Calculated properties

PET-OMat-S (machine-learned potential) run on Rh2In5 (space group C2/m) finished: G_Hill = 25.85 GPa, Hill-averaged Young's modulus = 70.37 GPa, isotropic Poisson ratio (VRH) = 0.361, isotropic aggregate VP = 3.683 km/s, aggregate shear-wave velocity VS = 1.718 km/s, elastic Debye temperature θD = 208.3 K
r2SCAN+D3(BJ) run on BiSbSeTe₂ (space group No. 8), atomically thin sheet, 2L finished: mean nearest-neighbour distance = 2.959 angstrom, z_max − z_min of the atomic positions = 17.57 angstrom, avg. interlayer spacing = 10.19 angstrom
SCAN run on Hf₂Bi₃Sb₃ (hafnium bismuth antimonide) (space group No. 8) (remark: doubtful: it includes the strain energy of another functional's geometry) finished: mixing enthalpy with respect to Cmcm HfBi₃ and Cmcm HfSb₃ = 14.84 meV atom⁻¹
r²SCAN run on fluorite-type PtAl₂, Cu_{Al} center, 1/16 substitution finished: DOS within ~0.4 eV of EF = 0.383 states/eV per atom